First-principles data

| Formula | Space group | Case | Theory | Remark | Result |
|---|---|---|---|---|---|
| amorphous InGaZnO4 with a low mass density of 4.75 g cm⁻³ | - | O atom (bonded to 3 In and 1 Zn; 2.90 Å from the defect) at an O vacancy (charge 0; the missing O was bonded to 2 In and 1 Ga; nearest metals In at 1.5 Å, Ga at 1.9 Å, Zn at 3.0 Å, In at 3.1 Å and Ga at 3.4 Å) | LAK on r2SCAN geometries | such values missed their lab check; a learned potential made the glass; includes a lasting rearrangement of the glass; the sign means little, as η is near 1 | C_Q(¹⁷O) 2.25 MHz |
| amorphous SiO2 with 4.1 OH/nm² | - | H2 adsorbed on a full inhibitor layer of 2,2,6,6-tetramethyl-3,5-heptanedione (enol) (bound by Hthd + OH* → C11H19O2* + H2O; 1.4 per nm²), lateral cell area 1.45 nm², under 10 Pa of gas | transition-state theory on ωB97M-V//r2SCAN+rVV10 | r2SCAN+rVV10 missed its lab check on layers' densities and losses; one patch of a glass that a learned potential made; the reference surface relaxed to a lower form; the slab has a lower form | log10 of the equilibrium fractional coverage by the intact molecule at 250 °C, ignoring reactions -8.2 |
| surface reaction *HCl → *Cl + *H on the Ru(0001) surface already carrying 7.9 chlorine atoms per nm² | - | in-plane cell area 1.02 nm² | RPBE//rev-vdW-DF2 | - | activation barrier relative to the adsorbed reactant 0.95 eV; reverse reaction barrier with respect to separately adsorbed products 0.58 eV; transition-state energy referenced to the vapour-phase reactant 1.03 eV |
| monoclinic HfO2 | P21/c | (La_Hf + H_i) complex, net magnetization 1 μB (q = -1), 0 μB (q = -2), metastable geometry for q = -1 | HISS | one charge is never the lowest (negative U) | configuration coordinate displacement ΔQ for the -1/-2 transition 4.91 amu^½ Å; maximum ionic displacement between the -1 and -2 charge states 0.56 Å |